Calculated properties

When SiSn (P3m1, #156) is calculated with BEEF-vdW, the calculated minimum vertical band gap is 0.279 eV. We ran AM05 on sodium aluminum hexafluoride (I4/mmm, #139) (at 20 GPa) and found that its calculated minimum vertical band gap is 5.982 eV.